When the beryllium–boron complex (Be_Ga–B_Ga) in GaN (charge 0, spin 1/2, about Cs symmetry, nucleus: Ga with 4 N at 1.94 to 2.00 Å, 2.81 Å from the atom with the most spin) is calculated with PBEsol on HSE06 geometries (remark: the isotropic part lacks core polarization), the ⁶⁹Ga isotropic hyperfine coupling is -2.26 MHz and the ⁶⁹Ga anisotropic hyperfine parameter b (A∥ = a + 2b) is 0.32 MHz.
When N replacing O near the interface of an amorphous Al2O3 layer on amorphous In3GaZn2O8 (site in the amorphous In3GaZn2O8 film, 6.9 Å off interface 1, bonds to 1 gallium, 1 indium and 2 zinc) is calculated with DFT-HSE06 (remark: one site in one model; shallow levels aren't counted; includes a wider rearrangement of the stack; a more oxidized form may be more stable), the lowest-formation-energy charge state with the Fermi level at the valence band edge of amorphous In3GaZn2O8 is 5 e and the q at E_F = E_CBM of amorphous In3GaZn2O8 is -1 e.
We ran DFT-PBEsol on Sb at the coincidence interface of Cu(111) with Ru(0001) (one solute atom per 0.72 nm², matched at 13:12 surface cells, rotated by 16.1°, Ru strained by -2.7% and -2.7%) (remark: the same calculation in r2SCAN missed its lab check; an idealized interface, with no sites tried inside the Ru; the conductor would break within itself first) and found that its Rice-Wang strengthening energy per solute atom (positive = strengthening, negative = embrittling), solute remaining on the Ru surface is -1.75 eV.
When an O atom (in C10H10O3Sc; bonded to 2 O) of the adsorbed product of the step O-Sc(C5H5)2* + O3 → O-Sc(C5H5)(C5H5O3)* (earlier: ScCp3 binds at O-H and loses Cp as CpH) on α-cristobalite SiO2 (101) with silanol number α_OH = 4.9 nm⁻² (single silanols) (0.61 nm⁻² coverage) is calculated with r2SCAN ΔSCF on r2SCAN+rVV10 geometries (remark: not checked against measurements; the product may have lower forms; less sure, as electrons probably drifted into a level that the hole pulls down), the core-level O 1s binding-energy shift relative to O bonded to 2 O in gaseous O3 is -7.72 eV and the final-state effect on the O 1s binding-energy shift with respect to O bonded to 2 O in gaseous O3 is -2.90 eV.
We ran BEEF-vdW on rescaled rev-vdW-DF2 geometries on an interstitial fluorine impurity just beneath the (110) face of niobium (energetically most favourable site up to 2.15 Å into the slab, at 1.6 F atoms per square nanometre) (remark: the same calculation in rev-vdW-DF2 missed its lab check on pure metals) and found that its ΔE_abs(F) vs. HF(g) − ½ H2(g) (< 0 exothermic) is 1.79 eV and its ΔE vs. F(ads) is 3.79 eV.
When an isolated 1.37 nm thick (112) slab of Al3Ti (space group I4/mmm, #139) (D0_22 structure, 6 atomic layers thick) is calculated with DFT-r2SCAN (remark: not checked against measurements; magnetic here, unlike the bulk, perhaps spuriously), the excess energy with respect to bulk at 0 K is 0.231 eV atom⁻¹ and the effective surface energy γ_eff at 0 K (excess energy per nominal area) is 1.62 J/m2.
We ran LAK with a full core hole on r2SCAN geometries on an O atom (neighbours Zn at 1.98 Å (which has 4 O), Zn at 2.02 Å (4 O), Zn at 2.10 Å (3 O), Zn at 2.16 Å (4 O), Zn at 2.30 Å (4 O); 2.86 Å from the defect) at an O vacancy (charge 0; the missing O was bonded to 4 Zn; nearest metals Zn at 1.5 Å, Zn at 1.5 Å, Zn at 1.9 Å, Zn at 2.4 Å and Zn at 3.4 Å) in amorphous Ga-Zn oxide (Ga:Zn = 1:5) (1 eV broadening, energy scale calibrated to ZnO's measured peak) (remark: such values missed their lab check; a learned potential made the glass) and found that its O K-edge absorption onset at a cross section of 0.25 Mb is 531.33 eV, its absorption-weighted mean photon energy ⟨E⟩ at the O K edge from 528 to 548 eV is 538.37 eV, its X-ray absorption peak energy E_p (O K edge, 1st of 4 peaks) is 534.0 eV, its absorption peak position E_peak at the O K edge (peak 2 of 4) is 538.1 eV, its energy position of peak 3 of 4 in the O K-edge absorption spectrum is 542.6 eV and its O K-edge XANES peak energy (peak 4 of 4) is 547.3 eV.
We ran r2SCAN+rVV10 on the band of the O-H stretch of weakly hydrogen-bonded OH bonded to Ga (one mode per cell) at the reacting site after the step O-H* + AlMe3 → O-AlMe2* + CH4 on amorphous InGaZnO4 slab bearing 6.9 OH per square nanometer of surface (1.2 nm² surface cell) (remark: such values missed their lab check in r2SCAN+rVV10; one small patch, and a learned potential made the glass; the product may have lower forms) and found that its band position (harmonic approximation) is 3763 cm⁻¹ and its harmonic wavenumber after deuteration (H → D) is 2739 cm⁻¹.
When the gas-phase dissociative ionization e⁻ + La(OEt)3 → La(OEt)2⁺ + OEt + 2 e⁻ is calculated with ωB97M-V//ωB97X-D3(BJ) (remark: not checked against measurements; a structure keeps a stray imaginary mode), the thermodynamic energy threshold E_thr at 0 K is 9.30 eV.
We ran ωB97M-V//ωB97X-D3(BJ) on the gas-phase ligand exchange WO2Cl2 + AlH(CH3)2 → WH(O)2Cl + Al(CH3)2Cl (remark: not checked against measurements) and found that its ΔH of reaction at 298 K is -50.0 kJ/mol, its reaction free energy ΔG at 100 °C and 1 bar is -53.5 kJ/mol, its reaction free energy ΔG at 200 °C and 1 bar is -54.3 kJ/mol, its reaction free energy ΔG at 300 °C and 1 bar is -55.2 kJ/mol and its reaction free energy ΔG at 400 °C and 1 bar is -56.0 kJ/mol.
We ran DFT-r2SCAN on the yttrium–silicon complex (Y_Ge–Si_Ge) in alpha-quartz GeO2 (space group P3121, #152) (charge -1, C1 symmetry, local vibrational mode: the highest of 7, mainly a stretch of O-Si) (remark: the structure may be metastable in r2SCAN) and found that its fractional contribution to the kinetic energy of the mode from one oxygen atom located 1.58 Å from the defect silicon is 0.54, its fraction of the mode's kinetic energy localized on the defect's Si atom is 0.35, its fractional contribution to the kinetic energy of the mode from one oxygen atom located 1.64 Å from the defect silicon is 0.03 and its angle between the c axis and the displacement of the defect Si atom is 30 °.
When HI(ads) on Ir(111) (1.9 CH3C5H4/nm² preadsorbed) (supercell area of 1.61 nm²) is calculated with RPBE//rev-vdW-DF2 (remark: the same calculation in rev-vdW-DF2 missed its lab check on clean surfaces), the adsorption energy (negative values indicate binding) is 0.37 eV.
We ran RPBE on rescaled r2SCAN geometries on an additional Br atom in a-Ti35Si22N43 (zero-point energy omitted, average of the model structures) (remark: not checked against measurements; a site's energy may be too low, if the glass itself settled; a most stable site has a host atom moved to another place, and a lower one may have been missed; the glass itself settled at a site, which makes this unsure; a learned potential made the glass) and found that its solution energy per atom at the energetically most favourable site, relative to Br2(g) is -0.45 eV.
We ran DFT-r2SCAN on an O atom (bonded to 3 In and 1 Ga; 2.81 Å from the defect) at an O vacancy holding one H (charge +1; as H on metal; the missing O was bonded to 4 In; nearest metals In at 2.1 Å, In at 2.2 Å, In at 2.6 Å, In at 2.6 Å and In at 3.7 Å) in amorphous In-Ga-Zn oxide (In:Ga:Zn = 3:1:1) (remark: such values missed their lab check; a learned potential made the glass) and found that its ¹⁷O C_Q is -2.89 MHz and its quadrupole asymmetry parameter η is 0.44.
We ran HSE06 on r2SCAN+rVV10 geometries on (Mg, Zr) co-doped layered hexagonal GaN with 8.33% Mg and 8.33% Zr on the cation sites, layers held flat (lattice-matched in plane to wurtzite (0001), biaxially strained by -2%, one SQS supercell (Ga40Mg4Zr4N48)) (remark: not checked against measurements) and found that its E_VBM − E_VBM(wurtzite film), aligned at the anions is 0.20 eV and its CBM relative to the wurtzite film's CBM (anion-aligned) is 0.06 eV.
When the acid hydrolysis of the Si–C bond in SiF3-CH2CH2SiH3 (a cluster model of SiC or SiCO) by H3O⁺ in aqueous solution (3 extra explicit H2O, [etchant] = 1 M, associative pathway) is calculated with B3LYP-D4/C-PCM (remark: this method missed its lab check; probably too high, as the hydronium must stay beside the bond), the free energy rise between the two structures that determine the ωB97M-V barrier (25 °C) is 188.9 kJ/mol.